{"compound": "amorphous SiO2 after drying, with 1.4 free OH/nm² and exposed, strained Si centers", "system": "Si atom (in C8H11O2Si; bonded to 2 O and C, and to O of the surface) of reacted SiPh(OMe)3 (split into C8H11O2Si (on O) and CH3O (on Si)), adsorbed at an areal density of 0.69/nm²", "method": "HSE06 ΔSCF on r2SCAN+rVV10 geometries", "remark": "its lab check passed, but had no case like this; one small patch, and a learned potential made the glass; the surface is metastable, as it has a lower form; other products may be lower", "core-level Si 2p3/2 binding energy (from the vacuum level of the adsorbate-free surface, calibrated to one measured line) [eV]": 106.81, "core-level Si 2p3/2 binding-energy shift (relative to the substrate's own line) [eV]": -2.05}
{"compound": "Si(100)-(2×1), with one Cl on each dimer atom", "system": "surface Si atom (bonded to 3 Si, and to Br of the adsorbate; 1.9 Å below the adsorbate-free surface's top heavy atom) beside reacted HfBr4 (split into Br3ClHf (with Cl from the slab, with no bond to the surface) and Br (on Si)), coverage 0.85 per nm²", "method": "r2SCAN ΔSCF on r2SCAN+rVV10 geometries", "remark": "its lab check passed, but had no case like this; other products may be lower", "core-level Si 2p3/2 binding energy (from the vacuum level of the adsorbate-free surface, calibrated to one measured line) [eV]": 105.71, "core-level Si 2p3/2 binding-energy shift (relative to the substrate's own line) [eV]": 0.78, "initial-state part of the Si 2p3/2 shift (relative to the substrate's own line) [eV]": 0.60, "final-state (screening) part of the Si 2p3/2 shift (relative to the substrate's own line) [eV]": 0.18}